| Compound | Space group | System | Method | Remark | Result |
|---|---|---|---|---|---|
| cubic Y2O3 | - | migration of the B(Y)–V(Y) pair, path: the lowest for long-range travel, charge -3 | DFT-HSE06 | a rival form or path lies close; not checked against measurements | lowest principal value of the saddle's elastic dipole less the ground state's orientation average (positive if it expands the crystal) -11.4 eV; middle principal value of the saddle's elastic dipole less the ground state's orientation average (positive if it expands the crystal) 3.1 eV; highest principal value of the saddle's elastic dipole less the ground state's orientation average (positive if it expands the crystal) 20.8 eV |
| scission of chemisorbed CH2C(CH2)C(CH)CH into adsorbed CH2C(CH2)CCH and adsorbed CH on CsCl-type RuSi(110) with Ru/Si termination | - | - | r²SCAN+rVV10//rev-vdW-DF2 | the same calculation in rev-vdW-DF2 missed its lab check; the surface itself rearranges | activation barrier from the adsorbed reactant 1.33 eV |
| LiRuIn2 | Fm-3m | r2SCAN structure | r²SCAN + spin-orbit coupling | - | mean Fermi velocity 7.35 ×10⁵ m/s |
| cleavage of the Ga–N bond by aqueous H2PO4⁻ in the Ga(OH)2(H2O)-NHGa(OH)2(H2O) cluster model of GaN | - | 3 additional explicit water molecules, 1 M etchant, pathway in which the metal first binds the incoming group | B3LYP-D4/C-PCM | this method missed its lab check; the metal has fewer neighbors than in many solids, so may react far more easily than its film; the metal may hold too few waters; ωB97M-V's barriers on metals are below measured ones; forms with a further bridge, which can be much lower, were left out | Gibbs energy rise at 25 °C (between the two points that set ωB97M-V's barrier) 63.7 kJ/mol |
| amorphous In-Ga-Zn-O (In:Ga:Zn = 2:1:3) | - | Zn atom (bonded to 4 O at 1.91 to 2.03 Å), defect-free, melt-quenched sample 1 | DFT-r2SCAN | such values missed their lab check; a learned potential made the glass | quadrupole coupling C_Q of ⁶⁷Zn 23.6 MHz; field-gradient asymmetry η 0.53 |
| gas-phase fragmentation of the TaO(NH2)3⁻ anion to TaO(NH2)2⁻ and neutral NH2 | - | - | ωB97M-V//ωB97X-D3(BJ) | not checked against measurements; the ion is at best metastable; a dipole-bound anion wouldn't show in this basis | dissociation energy at 0 K 3.38 eV |
| polar Pca2₁ phase of Hf0.5Zr0.5O2 with 18.8 cat.% Sn | - | stress-free cell, one SQS of composition Hf13Zr13Sn6O64, uniform +P to -P reversal, polar ↔ spacer layers | DFT-PBEsol | not checked against measurements | switching barrier 34.0 meV per formula unit; energy of the reversed state relative to the start, with the dopants left in place -2.7 meV per formula unit; spontaneous polarization (half the charge switched along c) 45.9 μC/cm² |
| the reaction MoH2(Cp)* → MoH(Cp)* + H* on Si-terminated tetragonal MoSi2(112) | - | - | harmonic transition-state theory on optB88-vdW//rev-vdW-DF2 | the same calculation in rev-vdW-DF2 missed its lab check on barriers | log10 of the backward rate constant in s⁻¹ (300 °C, per site at unit coverages) 4.1 |
| amorphous SiO2 with 4.1 OH per nm² | - | reaction [C6H4N3]* + MoO2Cl2 → Cl* + [C6H4N3]MoO2Cl at a full inhibitor layer of benzotriazole (bound by benzotriazole + OH* → C6H4N3* + H2O; 2.1 per nm²), less one molecule per cell,, 1.45 nm² cell | rev-vdW-DF2//r²SCAN+rVV10 | not checked against measurements; one patch of a glass that a learned potential made; the reference layer relaxed to a lower form; the slab has a lower form | reaction energy (from the separated reactants to the adsorbed products) -0.21 eV |
| hydroxylated monoclinic HfO2(-111), with 2.3 terminal OH and 2.3 bridging OH per nm² | - | O atom (in CH3O3S; bonded to S, and to Hf of the surface; one of 2 alike) of the adsorbed product of the step OH* + MeSO3H → O3SMe* + H2O, coverage 0.76 per nm² | PBEsol ΔSCF on r²SCAN+rVV10 geometries | not checked against measurements; the product may have lower forms | core-level O 1s binding-energy shift (relative to O bonded to S in gaseous MeSO3H) -1.01 eV |
| amorphous In-Ga-Zn oxide (In:Ga:Zn = 1:1:2) | - | In atom (bonded to 6 O; 3.41 Å from the defect) at interstitial H (charge -1; as a hydroxyl; nearest metals Zn at 2.3 Å, In at 2.5 Å, In at 2.8 Å, Zn at 2.8 Å and Ga at 3.1 Å) | HSE06 on r²SCAN geometries | such values missed their lab check, which had only other elements; a learned potential made the glass; it may ionize in a larger cell; metals trap two of the electrons, and in HSE06 such forms are almost never as stable as charge +1; includes a lasting rearrangement of the glass | quadrupole coupling C_Q of ¹¹⁵In 153 MHz |
| IrAl | Pm-3m, cubic | unsupported Ø 0.57 nm nanowire with [110] axial orientation, made, 8-atom Al4Ir4 repeat unit | DFT-r2SCAN | this method missed its lab check on elements' work functions; counted from a Fermi level inside its gap | work function 4.64 eV |
| amorphous In-Ga-Zn-O (In:Ga:Zn = 2:3:1) | - | O atom (bonded to 3 Ga at 1.86 to 1.89 Å), defect-free, melt-quenched sample 2 | HSE06 on r²SCAN geometries | such values missed their lab check; a learned potential made the glass | quadrupole coupling C_Q of ¹⁷O 5.16 MHz |
| molybdenite (MoS2) | P6_3/mmc, hexagonal | Ga substituting for Mo (Ga(Mo)) | r²SCAN+rVV10 | - | distance from the Ga atom to its nearest neighbour, S (charge 0) 2.45 Å; displacement of the Ga atom from the lattice site (charge 0) 0.04 Å; distance from the Ga atom to its nearest neighbour, S (charge -2) 2.41 Å; displacement of the Ga atom from the lattice site (charge -2) 0.03 Å; distance from the Ga atom to its nearest neighbour, S (charge -3) 2.41 Å; displacement of the Ga atom from the lattice site (charge -3) 0.03 Å |
| H loss from adsorbed cyclopentadienyl to give cyclo[CCHCHCHCH]* and H* on Ir(111) | - | - | rev-vdW-DF2 | - | C-H distance in the transition state (breaking bond) 1.57 Å; magnitude of the transition state's imaginary frequency (rigid slab) 941 cm-1; net Bader charge on the adsorbate in the transition state -0.17 e; zero-point correction to the forward barrier -0.19 eV |
| clean W(110) | - | inhibitor layer of diethyl sulfide (bound by Et2S → C2H5S* + C2H5*), supercell area of 1.48 nm² | r²SCAN+rVV10 | this method missed its lab check on layers' densities and losses | saturation coverage (until sites run out or further molecules gain over 2.0 eV less than the first) 2.7 molecules per nm² |